{"formula": "a-InGaO (In:Ga = 1:5)", "case": "Ga atom (bonded to 5 O; to 4 O without the defect; 2.87 Å from the defect) at interstitial H (charge +1; as a hydroxyl; nearest metals Ga at 2.3 Å, Ga at 2.5 Å, Ga at 2.6 Å, Ga at 2.7 Å and Ga at 2.9 Å)", "xc": "LAK on r2SCAN geometries", "remark": "such values missed their lab check; a learned potential made the glass", "gallium-71 quadrupolar coupling C_Q [MHz]": -17.7}